Simulation summary

Mg3SnN (space group Pm-3m), 119Sn Mössbauer spectrum
functional: r²SCAN
δ(Sn) relative to CaSnO₃ or SnO₂: 2.04 mm/s
QS(Sn): 0.00 mm/s

Ni₆SnZn₅ (space group Cmmm), Mössbauer hyperfine parameters of 119Sn
functional: r²SCAN
δ(Sn) relative to CaSnO₃ or SnO₂: 1.38 mm/s
QS(Sn): 0.48 mm/s
Sn-site Vzz: -5.80 ×10²¹ V/m²
EFG asymmetry parameter η at the Sn site: 0.05

Sr3Rh7Sn2 (space group R-3m), 119Sn Mössbauer spectrum
functional: r²SCAN
δ(Sn) relative to CaSnO₃ or SnO₂: 1.71 mm/s
QS(Sn): 1.75 mm/s
Sn-site Vzz: -21.1 ×10²¹ V/m²
EFG asymmetry parameter η at the Sn site: 0.00

ordered CaRuSn₀.₅Si₀.₅ (space group P4mm), Mössbauer hyperfine parameters of 119Sn
functional: r²SCAN
δ(Sn) relative to CaSnO₃ or SnO₂: 1.67 mm/s
QS(Sn): 0.35 mm/s
Sn-site Vzz: -4.27 ×10²¹ V/m²
EFG asymmetry parameter η at the Sn site: 0.00